crystal; case; method; intrinsic atomic orbital (IAO) charge of the Al atom [e]; intrinsic atomic orbital charge on the triethanolamine ligand [e]; average IAO charge per water ligand [e]; most positive IAO partial charge among the hydrogen atoms [e]
triply charged cation [Al(C6H15NO3)(H2O)5]³⁺ in water; "octahedral, singlet, ligand bound by 1 alcohol O, protonated at alcohol O ×2 and amine N; ligand, in any protonation state: triethanolamine"; ωB97M-V/SMD//B3LYP-D4 with no outer waters; 1.50; 0.57; 0.18; 0.452